Simulation summary

We ran HSE06 on r²SCAN geometries on an O vacancy (charge +1; the missing O was bonded to 2 Ga and 1 Zn; nearest metals Ga at 1.8 Å, Ga at 1.8 Å, Zn at 2.4 Å, Ga at 3.9 Å and In at 3.9 Å) in InGaZnO4 with an amorphous structure (remark: not checked against measurements; a learned potential made the glass; this form is never the stable one in HSE06) and found that its standard deviation σ of the entire In, Ga and H hyperfine pattern in ESR is 41.1 mT, its residual In, Ga and H hyperfine-induced ESR width without the dominant nucleus (SD of the full spectrum about its centre) is 23.9 mT and its spin delocalization (participation ratio, fraction of the ~170-atom cell) is 0.047.
We ran rev-vdW-DF2 on r²SCAN+rVV10 geometries on one H2O molecule in SiO2 (amorphous, ordinary density, from bond switching) (at one supercell's bottleneck, ringed by 8 Si and 8 O atoms and centred 2.4 Å from the nearest atom of the empty host, with a closest H–O contact of 1.85 Å) (remark: not checked against measurements; the glass is a bond-switching model) and found that its percolation barrier for permeation through the glass, measured from the free gas is 0.12 eV and its bottleneck energy of the easiest diffusion path through the glass, relative to the most stable site is 0.59 eV.
We ran GGA-PBEsol on atomic chlorine adsorbed on the (0001) surface of Ru in #194 ((01-19) vicinal slab, no reconstruction, alternating A/B steps, avg. terrace width 10.5 Å, coverage: 1 Cl per 8.1 Å of step, site: B step (close-packed, triangular microfacet), coordination: 2 Ru (edge)) and found that its vertical position with respect to the bulk-terminated step edge (positive upward) is 1.77 Å, its lateral distance from the unrelaxed step edge (positive towards the lower terrace) is 0.41 Å and its shortest Cl-Ru interatomic distance is 2.36 Å.
When an F atom (bonded to S; one of 5 alike) of intact adsorbed SF6 on pristine (-111) facet of m-HfO2 (surface concentration Γ = 0.76 nm⁻²) is calculated with PBEsol ΔSCF on r²SCAN+rVV10 geometries (remark: its lab check passed, but had no case like this; less sure, as electrons probably drifted into a level that the hole pulls down), the F 1s core-level binding energy (CLBE, from the surface's pre-adsorption vacuum level, aligned to one measured peak) is 694.32 eV.